Computed values

Within the study of a defect in HSE06 (with r²SCAN's lattice and size correction), B on P's site in Cd2SnSiP4 (space group I-4) is found to have a defect's donor level by HSE06, below the conduction-band bottom of 1.50 eV, a defect's acceptor level by HSE06, above the valence-band top of 0.68 eV and a defect's deepest level by HSE06, from the nearer band edge of 0.69 eV.

Cs2K2OCl2 (space group I4/mmm) was studied in r²SCAN+rVV10, where its net magnetic moment equals 0.00 μB/atom.

Within HSE06, as a correction to r²SCAN+rVV10, the CdAu2SiSe2S2(201) surface (space group C2) (remark: from the mean of two faces 0.4 eV apart) is found to have an ionisation energy by HSE06 of 6.62 eV and an electron affinity by HSE06 of 3.92 eV.

TaVSi4 (space group P2) was studied in r²SCAN, where its volume equals 13.5 Å³/atom.

LiPdSn4 (space group I4/mcm) was studied in r²SCAN+rVV10, where its net magnetic moment equals 0.00 μB/atom.

Sr4ZrN4 (space group P-1) (gap: G0W0, wavelength: 589, thickness: 500) was studied in r²SCAN with independent particles and G0W0's gap, where absorption reaches 1 per μm (remark: by direct transitions alone, 0.72 eV above the indirect gap), where its photon energy at which absorption reaches 1 per μm equals 2.56 eV.

Within r²SCAN+rVV10, ZnHfN2 (space group Pna21) is found to have an electrons' distance to the next band at their edge of 0.54 eV, a holes' least distance to the next band, among the states near their edge of 0.00 eV, a hole mass in the lightest direction of 0.82 mₑ, a hole mass in the heaviest direction of 14.8 mₑ, a distance from the holes' edge to the other spin's of 0.00 eV and a holes' distance to the next band at their edge of 0.07 eV.

Within r²SCAN, Li2VO3 (space group C2/m) is found to have a density of 3.67 g/cm³, an energy above competing phases of 46 meV/atom and a cohesive energy of 5.24 eV/atom.

kesterite Ag2ZnGeSe4 was studied in r²SCAN, where its shear modulus equals 16 GPa and its Young's modulus equals 43 GPa.

Ag7PbCr8Hf8S32 (space group Fmm2) was studied in r²SCAN, where its volume equals 20.8 Å³/atom.

Within r²SCAN, Ag2CdSiSeS3 (space group Cm) is found to have a density of 4.79 g/cm³, an energy above competing phases of 25 meV/atom and a cohesive energy of 3.38 eV/atom.

The (010) surface of Ir8As23Se (space group Pm) was studied in r²SCAN, where its work function equals 5.16 eV.